Computed values

In the lab, CdO (Fm-3m) shows a mean surface energy of 0.5 J/m² (rough surface enthalpy from heat of dissolution of powder, heat of solution calorimetry).
Task: estimate the DFT (PBE) result for the (1 1 0) zinc-blende cadmium(II) oxide surface (7.3 Å thick layer).
Answer: surface energy 0.69 J/m2

Q: What does PET-OMAD-S (machine-learned potential) give for the (110) surface of Ti2ZnSn (Pmmm) (4.7 Å film)?
A: The surface energy is 1.34 J/m2.

Q: What does MS2 give for the (1 0 0) FeTeSe surface (Pmn2_1) (5.6 Å thick layer) (remark: doubtful: it includes the strain energy of another functional's geometry)?
A: The surface energy is 1.30 J/m2.

Task: estimate the rVV10 result for a sheet of PbAs2Se2Te2 (R-3m) (1 layer).
Answer: cleavage energy 0.43 J/m2